Simulation summary

CaNi4Si2 [P42/mnm, No. 136], (001) face, thickness t = 3.6 Å by DFT-r2SCAN -> density of states N(E) averaged over approximately EF ± 0.2 eV 0.817 states/eV per atom
Hf5PtZn4 [P4/mmm, No. 123], Hg_{Zn} (next to 8 Hf, 1 Pt and 5 Zn), substitution level 1/16 by SevenNet-0 (machine-learned potential) (remark: doubtful: it relaxed to a cell whose proportions differ from the given one's by over 8%) -> substitution energy E_sub 0.61 eV